The reaction Al(CF3COO)3* → Al vacancy + Al(CF3COO)3(g) at a top Al atom (originally bonded to 3 O and 3 F) on (0001) surface of fluorinated α-Al2O3, 15.3 F atoms/nm² (1.37 nm² slab cell) was studied in HSE06-D3(BJ)//r2SCAN+rVV10 (remark: not checked against measurements), where its desorption energy of the etch product equals 3.05 eV.